| formula | symmetry | case | method | remark | workfunction [eV] |
|---|---|---|---|---|---|
| BeOsSi | I4mm | (110) surface, 10.5 Å film | PBEsol | - | 4.68 |
| Mo-Al compound Mo₂Al | P-3m1 | (10-11) surface plane, 11.0 Å thick film | HSE06 | - | 3.86 |
| MgNi2In | - | (10-10) film, about 11 Å thick (on the ordered crystal's own axes) | PBEsol | - | 4.54 |
| TiNiSnS3 | P21/m | sheet, 1 layer | HSE06 | doubtful | 3.91 |
| Mo-Cr compound Mo₄Cr | I4/m | (110) surface plane, 4.9 Å thick film | r2SCAN | - | 4.23 |
| RhTeBr | P3m1 | 2D sheet, 3 ML | LDA | doubtful | 4.13 |
| Pd-Au-Cu-In compound PdAu₃Cu₂In₃ | P-62m | (10-10) surface plane, 6.6 Å thick film | vdW-DF3-opt1 | - | 4.90 |
| Ag-Sn compound AgSn₅ | Cmmm | (100) surface plane, 7.5 Å thick film | GAM | - | 3.71 |
| Ta-Nb-In compound TaNbIn | I4mm | (100) surface plane, 5.2 Å thick film | HSE06 | - | 3.37 |
| Au-Al compound Au₄Al | I4/m | (110) surface plane, 10.2 Å thick film | r2SCAN+SOC | - | 5.13 |
| tin telluride (SnTe₃) | P4/nmm | (101) surface plane, 8.3 Å thick film | LDA | - | 4.77 |
| Zr-Ag compound Zr₂Ag₃ | P4/nmm | (100) surface plane, 5.2 Å thick film | r2SCAN+D3(BJ)-ATM | - | 3.74 |
| hafnium niobium nitride (HfNb₂N) | P4/nmm | (100) surface plane, 6.5 Å thick film | HSE06 | - | 3.56 |
| La-Zn-In compound La₃ZnIn₂ | P4/mmm | (101) surface plane, 10.8 Å thick film | r2SCAN+rVV10+SOC | - | 3.20 |
| CuGeP₂ | - | thin (110)-oriented layer, ≈8-Å-thick layer with the outermost P substituted by Sb, indices in the ordered crystal's lattice basis | SOGGA | - | 4.72 |
| Au6CuSn12 | R-3 | (11-20) surface, 12.1 Å film | PBEsol | - | 4.17 |